Task: estimate the HSE06 result for calcium substituting for silicon in 4H-SiC (4H polytype, charge -1, spin 1/2, on the quasi-cubic site of Si, about Cs symmetry, nucleus: Ca with 5 C at 2.23 to 2.95 Å, part of the defect, 2.23 Å from the atom with the most spin) (remark: the isotropic part lacks core polarization).
Answer: isotropic ⁴³Ca hyperfine coupling a -10.2 MHz and anisotropic ⁴³Ca hyperfine constant b (A∥ = a + 2b) -8.92 MHz

Task: estimate the HSE06 result for Ca on Ga's site next to Ge on Ga's site in wurtzite GaN (space group P63mc) (charge +1, spin 1/2, about C1 symmetry, nucleus: Ca with 4 N at 2.19 to 2.27 Å, part of the defect, 2.25 Å from the atom with the most spin) (remark: the isotropic part lacks core polarization).
Answer: isotropic ⁴³Ca hyperfine coupling a -15.5 MHz and anisotropic ⁴³Ca hyperfine constant b (A∥ = a + 2b) -7.05 MHz

Q: What does HSE06 give for calcium substituting for aluminum neighboring copper in an interstitial position in alpha-Al$_2$O$_3$ (charge +2, spin 1, about C1 symmetry, nucleus: Ca with 6 O at 2.05 to 2.33 Å, part of the defect, 3.88 Å from the atom with the most spin) (remark: the isotropic part lacks core polarization)?
A: The isotropic ⁴³Ca hyperfine coupling a is -0.35 MHz and the anisotropic ⁴³Ca hyperfine constant b (A∥ = a + 2b) is -0.32 MHz.

Q: What does HSE06 give for aluminum substituting for gallium neighboring calcium substituting for gallium in beta-Ga$_2$O$_3$ (charge 0, spin 1/2, on the Ga site with 6 O at a mean 2.00 Å and the Ga site with 6 O at a mean 2.00 Å, about C1 symmetry, nucleus: Ca with 6 O at 2.14 to 2.32 Å, part of the defect, 2.32 Å from the atom with the most spin) (remark: the isotropic part lacks core polarization)?
A: The isotropic ⁴³Ca hyperfine coupling a is 2.74 MHz and the anisotropic ⁴³Ca hyperfine constant b (A∥ = a + 2b) is -0.17 MHz.

Task: estimate the HSE06 result for Ca on Hf's site next to interstitial Li in monoclinic HfO2 (space group P21/c) (charge 0, spin 1/2, about C1 symmetry, nucleus: Ca with 7 O at 2.21 to 2.41 Å and 1 Li at 2.34 Å, part of the defect, 2.36 Å from the atom with the most spin) (remark: this charge is never the stable one; the isotropic part lacks core polarization).
Answer: isotropic ⁴³Ca hyperfine coupling a -2.57 MHz and anisotropic ⁴³Ca hyperfine constant b (A∥ = a + 2b) -1.69 MHz